Compound; Symmetry; Case; Theory; Remark; Result
a-HfO₂ (6.7 OH/nm²); -; "reaction C3H9Si* + H2 → C3H10Si + H* at a full inhibitor layer of (dimethylamino)trimethylsilane (bound by SiMe3(NMe2) + H* → SiC3H9* + C2H7N; 2.5 per nm²), 1.19 nm² cell, gas at 10 Pa"; transition-state theory on rev-vdW-DF2//r²SCAN+rVV10; "r2SCAN+rVV10 missed its lab check on layers' densities and losses; one patch of a glass that a learned potential made; with estimated vibrations"; "log₁₀ of the net reaction rate per surface site (s⁻¹) at 150 °C, side reactions ignored -26.5; log₁₀ of the net reaction rate per surface site (s⁻¹) at 250 °C, side reactions ignored -21.1; log₁₀ of the net reaction rate per surface site (s⁻¹) at 350 °C, side reactions ignored -17.4; log₁₀ of the net reaction rate per surface site (s⁻¹) at 450 °C, side reactions ignored -14.7"
Mo(110) with 0.9×10¹⁴ cm⁻² F adsorbed on the terrace; -; etch step *Mo + *F → MoF(g) (the Mo is an adatom, and takes F from the terrace), 1.12 nm² cell; r²SCAN+rVV10; not checked against measurements; "ΔE to the adsorbed final state, prior to desorption 0.19 eV; reaction energy to the adsorbed product in its lowest form found -0.12 eV"
the reaction Co(CO)(NO)* → Co(CO)* + NO* on Co/Si-terminated CoSi(100); -; -; optB88-vdW//rev-vdW-DF2; this method puts whole depositions too far uphill; energy of reaction with all species adsorbed separately 0.62 eV
a-Ga-Zn-O (cation ratio Ga:Zn = 1:5); -; "O vacancy (charge +1; the missing O was bonded to 1 Ga and 3 Zn; nearest metals Zn at 1.4 Å, Zn at 2.1 Å, Zn at 2.2 Å, Ga at 2.3 Å and Zn at 3.4 Å)"; HSE06; "not checked against measurements; a learned potential made the glass"; relative energy E_rel (zero at the mean of the two neighboring charge states, positive for a never-stable form) 0.52 eV
a-SiO₂ (4.1 OH/nm²); -; "tricarbonyl(1,3-cyclohexadiene)ruthenium adsorbed on a full inhibitor layer of trimethoxy(propyl)silane (bound by Si(nPr)(OMe)3 + H* → SiC5H13O2* + CH4O; 2.8 per nm²), 1.45 nm² cell, gas at 10 Pa"; transition-state theory on ωB97M-V//r²SCAN+rVV10; "not checked against measurements; one patch of a glass that a learned potential made; the slab has a lower form; with estimated vibrations"; log10(equilibrium coverage) of the molecularly adsorbed species at 250 °C, as a fraction of sites and with reactions neglected -8.7
gaseous Co(acac)3; -; name: tris(acetylacetonato)cobalt; ωB97M-V//ωB97X-D3(BJ); -; "C 2p character of the orbital vacated on vertical ionization 56 %; O 2p character of the orbital vacated on vertical ionization 38 %; root-mean-square radius of the orbital emptied on vertical ionisation 1.8 angstrom"
the gas-phase reaction Ni(iPr-fmd)2 → Ni(iPr-fmd) + iPr-fmd; -; iPr-fmd: N,N'-diisopropylformamidinato; a collision-limit estimate on r²SCAN-D4//PBE0-D3(BJ); "not checked against measurements; a ground state's spin is unsure"; "log10 of the upper-bound first-order rate constant (s⁻¹) in the high-pressure limit at 200 °C -17.2; log10 of the upper-bound first-order rate constant (s⁻¹) in the high-pressure limit at 300 °C -10.3; log10 of the upper-bound first-order rate constant (s⁻¹) in the high-pressure limit at 400 °C -5.6"
hydrogenated a-SiCN containing 39 atom % H (Si₃₆N₂₂C₂₈H₅₄ supercell); -; reaction Si-H + CH3OH → Si-OCH3 + H2 of one molecule with one Si-H bond, at one 1.49 Å bond picked as typical, with the attacked Si bonded to 1 H, 2 N and 1 C, and the leaving H to 1 Si; rev-vdW-DF2 on r²SCAN+rVV10 geometries; "barely checked against measurements; the glass is a bond-switching model; probably about 0.2 eV too low, to judge by coupled cluster on molecules"; "TS energy (relative to the isolated molecule and bare glass) 1.40 eV; activation energy relative to the molecule's lowest-energy state next to the bond 1.90 eV"
amorphous InGaZnO4 of low density (4.75 g/cm³); -; Zn atom (bonded to 4 O at 1.91 to 2.11 Å), defect-free, quenched sample 2; r²SCAN with semicore states; "such values missed their lab check; a learned potential made the glass"; ⁶⁷Zn quadrupolar coupling constant C_Q 37.1 MHz
antimony-doped wurtzite AlN (16.7% of cation sites); -; stress-free, one quasi-random Al40Sb8N48 cell, single domain; r²SCAN+rVV10; not checked against measurements; "piezoelectric coefficient e33 0.90 C/m²; piezoelectric coefficient e31 -0.12 C/m²; piezoelectric coefficient e15 -0.11 C/m²; e31,f piezoelectric coefficient of a substrate-clamped film -0.38 C/m²"
B solute at the Σ9 (221)[11̄0] STGB in fcc Rh; -; 1.15 solute atoms per nm²; GGA-PBEsol; the same calculation in r2SCAN missed its lab check; lowest segregation energy E_seg,min with respect to the most stable solute site in bulk Rh (negative if bound) -1.26 eV
gaseous RuCl2(OH); -; name: dichloro(hydroxo)ruthenium; PBE0-D3(BJ)//ωB97X-D3(BJ); not checked against measurements; first VDE of the corresponding monoanion 3.52 eV
vapor-phase conversion of MoCl₄ to Mo((CH₃)₃CNH)Cl₃ by protonolysis with (CH₃)₃CNH₂ (byproduct HCl); -; -; transition-state theory with Eckart tunneling on PW6B95-D3(BJ)//ωB97X-D3(BJ); the same calculation in ωB97M-V missed its lab check on rates; "log10 of the high-pressure-limit rate constant (cm³ molecule⁻¹ s⁻¹) at 100 °C -19.7; log10 of the high-pressure-limit rate constant (cm³ molecule⁻¹ s⁻¹) at 200 °C -18.7; log10 of the high-pressure-limit rate constant (cm³ molecule⁻¹ s⁻¹) at 300 °C -17.9; log10 of the high-pressure-limit rate constant (cm³ molecule⁻¹ s⁻¹) at 400 °C -17.4"
wurtzite GaN; -; B_Ga-Mg_Ga associate, charge -1, C1 symmetry, local vibrational mode: the 3rd highest of 8; RPBE at r²SCAN's lattice; may lie within the host's longitudinal optical band; harmonic frequency ω 743 cm⁻¹
MoP; #187; freestanding 1.75 nm (0001) film, 11 atomic layers, both faces P-terminated; PBEsol on rescaled r²SCAN geometries; not checked against measurements; "energy per atom relative to the bulk crystal at 0 K (excess atoms referenced to black phosphorus) 0.142 eV atom⁻¹; E_excess/A_nominal at 0 K (surplus atoms vs. black P) 1.40 J m-2"
reaction OsBr₂(g) + e⁻ → OsBr⁺(g) + Br(g) + 2e⁻; -; -; r²SCAN-D4//ωB97X-D3(BJ); "not checked against measurements; includes a large, rough spin-orbit shift"; 0 K thermochemical limit for the reaction 11.87 eV
the gas-phase ligand exchange TiBr4 + Zn(C2H5)2 → Ti(C2H5)Br3 + Zn(C2H5)Br; -; -; PBE0-D3(BJ)//ωB97X-D3(BJ); not checked against measurements; molar reaction enthalpy ΔrH at T = 298 K -31.1 kJ/mol
BaPt2; Fd-3m; r2SCAN structure; HSE06 + Boltzmann transport with a constant mean free path; not checked against measurements; "transverse orbital magnetoresistance ratio averaged over three axes for field times mean free path of 100 T nm 2.6 %; transverse orbital magnetoresistance ratio averaged over three axes for field times mean free path of 1000 T nm 130 %; three-axis-averaged longitudinal orbital magnetoresistance at Bλ = 100 T·nm 1.2 %; three-axis-averaged longitudinal orbital magnetoresistance at Bλ = 1000 T·nm 33 %"
MoBr₄···NH₃ precursor complex on the gas-phase oxidative-addition pathway to MoH(NH₂)Br₄; -; triplet; r²SCAN-D4//ωB97X-D3(BJ); not checked against measurements; enthalpy relative to the separated reactants at 298 K -96.1 kJ/mol
gaseous ZrF4(OH2); -; name: aquatetrafluorozirconium; ωB97M-V without VV10//ωB97X-D3(BJ); not checked against measurements; average static electronic dipole polarizability 6.52 Å^3
Si(CH3)(OCH(CH2N(CH3)2)(CH3)) adsorbed on Ni(111); -; -; optB88-vdW//rev-vdW-DF2; the same calculation in rev-vdW-DF2 missed its lab check; formation energy w.r.t. CH₄(g), SiH₄(g), H₂O(g), NH₃(g) and H₂(g) 1.65 eV
F on O's site in amorphous Ga-Zn oxide (Ga:Zn = 1:1); -; at an O site originally bonded to Ga at 1.83 Å, Ga at 1.84 Å, Zn at 1.98 Å, Fermi level at the conduction band minimum, against ½F2 and ½O2; HSE06 (relaxed in HSE06); "a learned potential made the glass; not checked against measurements; one site in one model"; "E_form, charge state +1 0.61 eV; E_form, charge state -1 0.77 eV"
a free-standing (112) film of 3 cation layers cut from tetragonal (P42/nmc) ZrO2; -; indexed on a 3.6 × 3.6 × 5.2 Å cell, bare, held to its symmetry; one-shot HSE06 on r²SCAN+rVV10 orbitals and geometries; not checked against measurements; bulk energy difference ΔE, parent phase minus monoclinic (P21/c) phase 96.6 meV per cation
Ni–As pair (neutral atoms, isolated); -; lowest electronic state found, relative to the separate atoms; scalar-relativistic Hartree-Fock; not checked against measurements; "interaction potential at an internuclear distance of 0.6 Å 813.2 eV; interaction potential at an internuclear distance of 0.7 Å 472.5 eV; interaction potential at an internuclear distance of 0.8 Å 281.4 eV; interaction potential at an internuclear distance of 0.9 Å 169.4 eV; interaction potential at an internuclear distance of 1 Å 102.0 eV; interaction potential at an internuclear distance of 1.1 Å 62.68 eV"